First-principles data

Q: What does r2SCAN give for Th3P4-type Ti3N4 (I-43d)?
A: The density ρ is 5.18 g/cm3 and the atomization energy per atom is 6.22 eV atom⁻¹.

Q: What does r2SCAN+U give for Mn2O2(SO4) (R3m)?
A: The shear modulus G is 15 GPa and the elastic modulus (E) is 42 GPa.

Task: estimate the r2SCAN+rVV10 result for Zn3O2Te (P1) (no spin).
Answer: density ρ 5.75 g/cm3 and atomization energy per atom 3.44 eV atom⁻¹

Q: What does r2SCAN+U give for Ni2CrOsO6 (R-3)?
A: The atomic volume is 10.3 Å3/atom.